Computed values

(11-20) BiTe2 surface (#164)
functional: rev-vdW-DF2
surface energy σ: 0.3 J/m^2

AuC12F23 (#1)
functional: DFT-HSE06
calculated lowest direct bandgap: 3.86 eV
bandgap calculated with spin–orbit coupling (SOC): 3.84 eV

lutetium niobate (#12)
functional: DFT-r2SCAN
average volume per atom: 15 Å³/atom

sulvanite-type copper vanadium telluride (#215)
functional: r2SCAN+rVV10
crystallographic density Dx: 6.25 g/cm^3
energy relative to competing phases: -28 meV per atom
cohesive energy: 3.69 eV per atom

Ni5Rh2Ga (#123), element: Rh
functional: DFT-r2SCAN
surface energy of the most stable facet and termination: 1.64 J/m^2
work function Φ for the most stable facet and termination: 4.90 eV
Rh fraction of the lowest-energy surface in top view: 49 %

Sr8Bi3SbTe2 (#5)
functional: r2SCAN+rVV10
G: 22 GPa
E-modulus: 54 GPa

BiAuO2 (#13)
functional: DFT-r2SCAN
net magnetization: 0.0 μB/atom

RbHfAsSe (Pmmn)
functional: DFT-r2SCAN
formation energy: -1.3 eV per atom